α-In2Se3-type monolayer of Ga2Se2Te (Se-Ga-Te-Ga-Se from the bottom), in a form with sixfold metals and the middle anion centred (AbCaB), on its own relaxed lattice by r2SCAN+rVV10 (remark: not checked against measurements; rough, as the gap is nearly or fully closed; the gap closes away from the polar form, so it's sensitive to the k-mesh; the polar form is unstable) -> energy relative to the polar phase 133.22 meV per 5-atom cell
reaction Ni(EtCp)2* + H* → Ni(EtCp)* + EtCpH* on Al-terminated NiAl(100), EtCpH: 1-ethylcyclopentadiene by harmonic transition-state theory on RPBE//rev-vdW-DF2 (remark: the path may rise further; only an estimate, as no saddle converged) -> log₁₀(k1/s⁻¹), forward step, per site with θ = 1 for each adsorbed reactant, T = 200 °C 2.2, log₁₀(k1/s⁻¹), forward step, per site with θ = 1 for each adsorbed reactant, T = 300 °C 4.2, log₁₀(k1/s⁻¹), forward step, per site with θ = 1 for each adsorbed reactant, T = 400 °C 5.7, base-10 logarithm of the per-site reverse rate constant in s⁻¹ at 300 °C and unit coverages -20.2
formation of V(SiH2ClO)Cl4 from VOCl3 and SiH2Cl2 via gas-phase addition by transition-state theory with Eckart tunneling on ωB97M-V//ωB97X-D3(BJ) (remark: not checked against measurements; may be far slower at low pressure) -> high-pressure-limit log₁₀(reaction efficiency per collision) at 100 °C -23.3, high-pressure-limit log₁₀(reaction efficiency per collision) at 200 °C -19.6, high-pressure-limit log₁₀(reaction efficiency per collision) at 300 °C -17.1, high-pressure-limit log₁₀(reaction efficiency per collision) at 400 °C -15.4
a single Ru adatom at a B step (with a triangular microfacet) of Re(0001) by r2SCAN+rVV10 -> first-neighbor distance to Re at the foot of the step 2.55 Å, q_Bader at the step foot -0.34 e, magnitude of the Hirshfeld spin moment at the step's foot 0.00 Bohr magnetons
clean rhodium (111) surface, ordered monolayer of the alkyne C8H6 (R-C≡CH → RCC* + ½ H2, R = phenyl), 4.6 molecules/nm², 2 per cell by rev-vdW-DF2 (remark: this kind of calculation missed its lab check) -> monolayer thickness (top atom of the uncoated surface to top atom of the molecules, excluding H) 5.8 Å
bare WC(0001), ending in W, ordered monolayer of the carboxylic acid C9H18O2 (R-COOH → RCOO* + ½ H2, R = octyl), 3.9 molecules/nm², 2 per cell by rev-vdW-DF2 (remark: this kind of calculation missed its lab check; a carboxylate has bent over, and binds through its carbon too) -> monolayer thickness (top atom of the uncoated surface to top atom of the molecules, excluding H) 9.5 Å
H-Ge(111) surface with each top Ge atom singly terminated, etch step (*Ge)GeHCl2 + HCl(g) → *GeH + GeHCl3(g) (HCl breaking the last Ge-Ge back bond), simulation box with 1.25 nm² in-plane area by transition-state theory on r2SCAN+rVV10 (remark: this method missed its lab check on barriers; a lower path may exist) -> log₁₀ of the barrier-crossing rate (s⁻¹ per free site) from the gas phase at 25 °C and 1 Torr -24.3, log₁₀ of the barrier-crossing rate (s⁻¹ per free site) from the gas phase at 250 °C and 1 Torr -12.6, log₁₀ of the barrier-crossing rate (s⁻¹ per free site) from the gas phase at 600 °C and 1 Torr -6.3, log₁₀[k(25 °C)/s⁻¹] for reaction from the adsorbed complex -19.6, log₁₀[k(250 °C)/s⁻¹] for reaction from the adsorbed complex -6.5
the reaction AlH3(N(CH3)3)* → AlH2(N(CH3)3)* + H* on Al/Sc-terminated Al3Sc(111) precovered with 2.5 (MeCp) per nm², 2.03 nm² cell by harmonic transition-state theory on rev-vdW-DF2 (remark: this method missed its lab check on clean surfaces' barriers; the surface itself rearranges; may include a further rebuilding of the surface; may be too fast, as any rise to the separated fragments isn't counted) -> decadic logarithm of the reactive sticking coefficient at 300 °C in the absence of blocking by the layer -0.3
CH3CH2OH adsorbed on a (0001) ruthenium surface already carrying 2.5 acetylacetonate groups per square nanometer, 1.59 nm² cell, acac: acetylacetonate by rev-vdW-DF2 -> net adsorbate charge (Bader partitioning of the electron density) 0.10 e, ΔΦ_ads -0.34 eV, maximum harmonic vibrational wavenumber of the adsorbate 3120 cm^-1
the aqueous cleavage of the Si-N bond of SiF3-NHSi(CH3)3 (a cluster model of SiCN) by acid hydrolysis with H3O⁺, 3 further explicit waters, etchant at 1 mol/L, an alternative to the lowest path found, associative path by LC-ωPBE-D3(BJ)/SMD//B3LYP-D4 (remark: this method missed its lab check; probably too high, as the hydronium must stay beside the bond; ωB97M-V's Si-N barriers are far below those from measured etch rates) -> activation free energy at 25 °C (largest rise from the reactants or any earlier minimum) 60.3 kJ/mol
β-Ga2O3, complex of lithium substituting for gallium and titanium substituting for gallium, charge -1, on the Ga site with 6 O at 1.94 to 2.07 Å, atom: O with 1 Ti at 1.79 Å, 1 Ga at 1.84 Å and 1 Li at 2.21 Å, 1.8 Å from the defect by r2SCAN -> ground-state Bader charge of O -1.18 e, change in O Bader charge relative to the perfect crystal 0.12 e
the reactant complex of the gas-phase abstraction GeH4 + O → GeH3 + OH, triplet by ωB97X-D3(BJ) -> Ge–H separation for the bond that undergoes scission in the reaction 1.54 Å, Ge–H Mayer BO (bond cleaved in the reaction) 0.96, r(O–H) for the bond made in the reaction 2.82 Å, oxygen-hydrogen bond order from Mayer analysis for the bond that the reaction forms 0.00
third intermediate in the aqueous cleavage of the Si-O bond of SiF3-OGa(OH)2(H2O) (a cluster model of a silicate of Ga) by acid hydrolysis with H3O⁺, 3 further explicit waters, etchant at 1 mol/L, associative path; at this point: adduct by B3LYP-D4/C-PCM -> internuclear distance of the scissile Si–O bond to the leaving group 1.785 Å
a shorted capacitor of tetragonal (P4mm) PbTiO3 (001) between Ir(001) electrodes, 16 cation planes thick, ending in TiO2 below and PbO above, fcc Ir strained to fit the film, abrupt single-domain model, polarized toward the top interface by r2SCAN+rVV10 (remark: not checked against measurements) -> P⊥(mid-film)/P⊥(bulk) 105 %
hexagonal La2O3 (space group P-3m1, #164), complex of silicon substituting for lanthanum and an oxygen-site vacancy, charge +2, at a 6-fold site of O, C1 but nearly Cs symmetry, local vibrational mode: the 3rd highest of 4, mostly of atoms other than the defect's Si by r2SCAN (remark: its lab check passed, but had no case like this) -> Δω_harm (²⁸Si→³⁰Si at defect Si) -1.5 cm^-1, Δω_harm (¹⁶O → ¹⁸O at an O site 1.68 Å from the defect Si) -14.3 cm^-1
gas-phase ligand exchange SiH2Br2 + SiH4 → SiH3Br + SiH3Br by ωB97X-D3(BJ) -> length of the new silicon–hydrogen bond in the reaction product 1.48 Å, Si-H Mayer BO (bond formed, product) 0.95, length of the new silicon–bromine bond in the reaction product 2.21 Å, Si-Br Mayer BO (bond formed, product) 1.13, net atomic charge of Si in the product from Hirshfeld population analysis 0.31 e
diamond cubic Si, complex of sulfur on a lattice site and zinc on a lattice site, spin magnetic moments of 1 and 0 μB in charge states +1 and 0, respectively by HSE06 + one-dimensional multiphonon theory (remark: the carrier changes its orbital on the way; from an extrapolated curve; such values missed their lab check badly, and real capture can be far faster) -> direct NMP hole capture cross section, 300 K, charge state 0 1.4e-14 cm², direct NMP hole capture cross section, 150 K, charge state 0 1.7e-14 cm², direct NMP hole capture cross section, 450 K, charge state 0 1.1e-14 cm², direct multiphonon hole capture coefficient at 300 K for the defect in charge state 0 2.1e-07 cm³/s, apparent activation energy Eσ for hole capture at charge 0, from the cross-section near 300 K -0.01 eV
cubic Ir (space group Fm-3m, #225), decohesion at a (111) layer of lithium atoms substituting for iridium, lithium sheet concentration 3.91/nm², equivalent to 1 in every 4 primitive planar cells, neutral supercell, split at an interlayer distance of 2.22 Å by r2SCAN+rVV10 on r2SCAN geometries (remark: not checked against measurements) -> change in the work of rigid separation from the pure host value, per lithium atom 0.02 eV, critical stress σc for rigid cleavage, estimated at the r²SCAN peak-stress opening 43.0 GPa, estimated change in peak cohesive stress (σ_max − σ_max,pure)/σ_max,pure at the r2SCAN peak-traction opening -4.6 %
In-Ga-Zn oxide (amorphous, 1:1:4 metal atomic ratio), Zn atom (bonded to 4 O and 1 H; to 4 O without the defect; 1.89 Å from the defect) at an O vacancy with one H 2.1 Å away (charge -1; as H on metal; the missing O was bonded to 1 Ga and 2 Zn; the metals nearest to the vacant site are Ga at 1.5 Å, Zn at 1.6 Å, Zn at 1.9 Å, Ga at 3.3 Å and Zn at 3.4 Å) by HSE06 on r2SCAN geometries (remark: such values missed their lab check; a learned potential made the glass; it may ionize in a larger cell; metals trap two of the electrons, and in HSE06 such forms are almost never as stable as charge +1) -> C_Q (e²qQ/h) of ⁶⁷Zn 18.4 MHz
extra nickel atom in sp² amorphous BN, energetically preferred site of each cell, arithmetic mean over cells by DD-PBE0 on r2SCAN geometries (remark: not checked against measurements; the glass is a bond-switching model) -> (+/2+) double donor level above the valence band 1.19 eV, (0/+) donor level above the valence band 2.66 eV
monoclinic HfO2 (space group P21/c), Sc on Hf's site next to a vacancy of O, charge +1, on the O site with 3 Hf at 2.04 to 2.14 Å, atom: Hf with 6 O at 2.02 to 2.15 Å, 2.3 Å from the defect by r2SCAN -> ground-state Bader charge of Hf 2.61 e, change in Hf Bader charge relative to the perfect crystal -0.04 e
Si-doped BP (F-43m, 6.7×10²⁰ cm⁻³, 1.56% of B sites substituted), periodic arrangement of neutral dopant atoms, cell size and shape as in the undoped r2SCAN bulk by r2SCAN (remark: not checked against measurements) -> Δ(EF − E_CBM) on switching on spin-orbit coupling for the pristine host in the rigid-band approximation (RBA) at the same n-type carrier density 0.000 eV
reaction H2* + Cl* → HCl* + H* on Al-terminated Al3Ta(110) precovered with 8.6 Cl per nm², slab area 1.4 × 10⁻¹⁴ cm² per cell by rev-vdW-DF2 (remark: this method missed its lab check on clean surfaces' barriers; the surface itself rearranges; the layer rearranges into a lower form than its reference; the layer has a lower arrangement that the search missed; may include a further rebuilding of the surface) -> reverse Ea relative to isolated adsorbed products 1.57 eV
the reaction Mo((CH3)3CN)2(N(CH3)2)2* → Mo((CH3)3CN)2(N(CH3)2)* + N(CH3)2* on Si-terminated tetragonal MoSi2(112) precovered with 4.8 CH3 per nm², 1.65 nm² cell by harmonic transition-state theory on r2SCAN+rVV10//rev-vdW-DF2 (remark: the same calculation in rev-vdW-DF2 missed its lab check on clean surfaces' barriers; the surface itself rearranges; the layer rearranges into a higher form than its reference, and a lower one may exist; may be too fast, as any rise to the separated fragments isn't counted) -> log10 of the forward rate coefficient in s⁻¹ at 200 °C -8.9, log10 of the forward rate coefficient in s⁻¹ at 300 °C -6.0, log10 of the forward rate coefficient in s⁻¹ at 400 °C -4.0, decadic logarithm of the reactive sticking coefficient at 300 °C in the absence of blocking by the layer -19.5
the reaction Hf(CH3O)(CH3)* → Hf(CH3)* + CH3O* on Si-terminated HfSi(210) (axes b < c < a) by harmonic transition-state theory on rev-vdW-DF2 (remark: this method missed its lab check on barriers) -> log10 of the forward rate coefficient in s⁻¹ at 200 °C -3.7, log10 of the forward rate coefficient in s⁻¹ at 300 °C -0.8, log10 of the forward rate coefficient in s⁻¹ at 400 °C 1.3, base-10 logarithm of the per-site reverse rate constant in s⁻¹ at 300 °C and unit coverages 7.5
short-circuited Ir(001)/PbZr0.5Ti0.5O3(001)/Ir(001) capacitor with a tetragonal P4mm film, 17 cation planes thick, ending in PbO, ordered alloy, fcc Ir strained to fit the film, abrupt single-domain model by PBEsol on r2SCAN+rVV10 geometries (remark: not checked against measurements) -> out-of-plane electric field Ez inside the film (negative if antiparallel to P) 0.2 MV/cm
orthorhombic ZrSi2 (space group Cmcm, #63), interstitial sulfur diffusion, resting state: S_Si + kicked-out Si by RPBE on rescaled r2SCAN geometries (remark: not checked against measurements) -> diffusion barrier in the (010) plane without zero-point correction 1.02 eV, ZPE-corrected (010) in-plane migration barrier (ZPE from r2SCAN) 1.01 eV
thermal ALD of Ni on Ni(111) using NiCp(NO) followed by NH3, doses: 10 Pa for 2 s then 100 Pa for 10 s, with 5 s purges by a mean-field microkinetic model on optB88-vdW//rev-vdW-DF2 (worse than guessing on published processes) (remark: this model missed its lab check; the model has no sink for the precursor's carbon, so any that stays limits growth; saturation is unsure, as dense layers rebuild the surface; self-limited growth) -> net GPC (Ni, 400 °C) 3.9 atoms/nm²
gaseous BCl(NMe3), name: chloro(trimethylamine)boron by binary-encounter-Bethe (BEB) theory on G0W0 levels//ωB97X-D3(BJ) (remark: not checked against measurements) -> electron-impact total ionization cross section (TICS) at 8 eV 0.425 Å², electron-impact total ionization cross section (TICS) at 10 eV 1.13 Å², electron-impact total ionization cross section (TICS) at 12 eV 1.85 Å², electron-impact total ionization cross section (TICS) at 15 eV 3.50 Å², electron-impact total ionization cross section (TICS) at 20 eV 7.19 Å², electron-impact total ionization cross section (TICS) at 30 eV 12.6 Å²
a Si dangling bond (backed by two Si and one O) near the interface of HfSiO4 on Si(001), 0.7 Å into the Si from interface 1, the upper (001) face of Si against HfSiO4, total charge 0, reaction: Si• + H2O → Si-OH + H by HSE06 (remark: one path at one site in one model; the released atom ends up bonded, not free; more than one step, with one saddle converged; not checked against measurements) -> activation energy for the reverse reaction, Ea,r 0.97 eV
SnF4(001), ligand transfer F* + BCl3 → Cl* + BFCl2, which hands Cl to a top Sn atom (originally bonded to 6 F; already with 2 Cl in place of as many F), periodic surface cell, 1.65 nm² in area by transition-state theory on ωB97M-V//r2SCAN+rVV10 (remark: r2SCAN+rVV10 missed its lab check on barriers) -> log10 r (r in s⁻¹ per free site) from the gas phase at 1 Torr, 150 °C -3.7, log10 r (r in s⁻¹ per free site) from the gas phase at 1 Torr, 250 °C -2.9, log10 r (r in s⁻¹ per free site) from the gas phase at 1 Torr, 350 °C -2.3, log10 of the rate coefficient in s⁻¹ for crossing the activation barrier from the adsorbed state, 150 °C 3.9, log10 of the rate coefficient in s⁻¹ for crossing the activation barrier from the adsorbed state, 250 °C 5.2, log10 of the rate coefficient in s⁻¹ for crossing the activation barrier from the adsorbed state, 350 °C 6.1
gaseous BCl2, name: boron dichloride by binary-encounter-Bethe (BEB) theory on G0W0 levels//ωB97X-D3(BJ) (remark: this method missed its lab check) -> maximum total electron-impact ionization cross section 8.48 Å²